Calculated properties

Q: What does HISS give for a C_O center in monoclinic HfO₂ (on the O site with 4 Hf neighbours at a mean 2.20 Å, net spin 0 μB at charge 0 and 1 μB at charge -1) (remark: one charge is never the lowest (negative U); a lower electronic state was found; such values missed their lab check)?
A: The vertical photoionization energy (electron release from charge -1) is 5.23 eV.